Simulation summary

| compound | case | theory | remark | log10 of the equilibrium site occupancy (fraction of sites) by the intact molecule at 250 °C, neglecting reactions |
|---|---|---|---|---|
| clean TiN(100) | tricarbonyl(trimethylenemethane)ruthenium adsorbed on a full inhibitor layer of pentanenitrile (bound by BuCN → C5H8N* + ½ H2; 2.8 per nm²), less one molecule per cell,, A = 1.78 nm², P = 10 Pa | transition-state theory on optB88-vdW//r2SCAN+rVV10 | not checked against measurements; with estimated vibrations | -3.3 |
| hydroxylated m-HfO$_{2}$(-111) (2.3 terminal OH/nm², 2.3 bridging OH/nm²) | HfCl4 adsorbed on a full inhibitor layer of butanethiol (bound by BuSH + OH* → C4H9S* + H2O; 3.8 per nm²), A = 1.31 nm², P = 10 Pa | transition-state theory on ωB97M-V//r2SCAN+rVV10 | not checked against measurements; it binds more strongly between the inhibitors; rates may be too high at low temperature; with estimated vibrations | -3.1 |
| clean (0001) surface of ruthenium | tetrakis(dimethylamido)hafnium adsorbed on a full inhibitor layer of butyltrihydroxysilane (bound by Si(nBu)(OH)3 → SiC4H11O3* + ½ H2; 5.1 per nm²), A = 1.57 nm², P = 10 Pa | transition-state theory on r2SCAN+rVV10 | not checked against measurements; with estimated vibrations | -9.6 |
| bare W(110) | H2O adsorbed on a full inhibitor layer of butanoic acid (bound by nPrCOOH → C4H7O* + O* + ½ H2; 4.0 per nm²), 1.48 nm² cell, gas at 10 Pa | transition-state theory on r2SCAN+rVV10 | this method missed its lab check on layers' densities and losses | -7.3 |
| bare Cu(111) | bis(cyclopentadienyl)dimethylhafnium adsorbed on a full inhibitor layer of aniline (bound by aniline → C6H6N* + ½ H2; 5.4 per nm²), less one molecule per cell,, 1.48 nm² cell, gas at 10 Pa | transition-state theory on rev-vdW-DF2//r2SCAN+rVV10 | not checked against measurements; with estimated vibrations | -9.9 |
| bare C54-TiSi2(001) | tetrakis(dimethylamido)hafnium adsorbed on a full inhibitor layer of ethanol (bound by EtOH → C2H5O* + H*; 5.1 per nm²), less one molecule per cell,, 1.57 nm² cell, gas at 10 Pa | transition-state theory on optB88-vdW//r2SCAN+rVV10 | not checked against measurements; the slab has a lower form; with estimated vibrations | -6.0 |
| amorphous SiO$_{2}$ film surface with an areal OH density of 4.1/nm² | HfCl4 adsorbed on a full inhibitor layer of benzoic acid (bound by PhCOOH + OH* → C7H5O2* + H2O; 3.4 per nm²), less one molecule per cell,, A = 1.45 nm², P = 10 Pa | transition-state theory on rev-vdW-DF2//r2SCAN+rVV10 | not checked against measurements; one patch of a glass that a learned potential made; the slab has a lower form; with estimated vibrations | -1.4 |
| amorphous Si$_{3}$N$_{4}$ with 4.3×10¹⁴ cm⁻² NH$_{2}$ and 4.3×10¹⁴ cm⁻² NH | HfCl4 adsorbed on a full inhibitor layer of (3-aminopropyl)triethoxysilane (bound by APTES → SiC9H22NO3* + H*; 1.7 per nm²), less one molecule per cell,, A = 1.16 nm², P = 10 Pa | transition-state theory on rev-vdW-DF2//r2SCAN+rVV10 | not checked against measurements; one patch of a glass that a learned potential made; the slab has a lower form; with estimated vibrations | 0.0 |
| amorphous MoO$_{3}$ with an OH density of 4.1 nm⁻², as a model of native Mo oxide | H2O adsorbed on a full inhibitor layer of bis(dimethylamino)dimethylsilane (bound by SiMe2(NMe2)2 + H* → SiC4H12N* + C2H7N; 2.0 per nm²), A = 1.46 nm², P = 10 Pa | transition-state theory on r2SCAN+rVV10 | this method missed its lab check on layers' densities and losses; one patch of a glass that a learned potential made | -4.2 |